compound	space group	theory	remark	θ_D from elastic constants [K]
Sc2WBiO8	Cmmm	GGA-PBEsol	-	484.1
In2BSb3	I-4m2	GGA-PBEsol	-	212.3
ordered PtGe0.5Si0.5	Pmc21	GGA-PBEsol	-	304.7
RhCo3	Pm-3m	GGA-PBEsol	-	487.9
RuIrCuAl	P4mm	GGA-PBEsol	-	404.6
Sr3RuO5	Immm	SevenNet-0 (machine-learned potential)	-	351.8
ordered RbNa0.5Li0.5CuAs	Pm	r²SCAN	-	187.5
Cd2MnNbO6	C2	HSE	not the ground state	492.4
Pt8PdCu2	C2/m	GGA-PBEsol	-	277.0
LaY5C3Se3	Cm	r²SCAN	-	405.4
BaPdAgZn	R3m	GGA-PBEsol	-	197.8
Sr2InSn	P21/m	GGA-PBEsol	-	213.9
Ge5Si	P21/m	PET-MAD-S 1.6 (machine-learned potential)	-	337.2
Y5Ta2O12	C2/m	MACE-MPA-0 (machine-learned potential)	-	434.6
Pd8BiP3	Cm	PET-MAD-S 1.6 (machine-learned potential)	-	187.3
Ag2HPS4	P1	GGA-PBEsol	-	195.2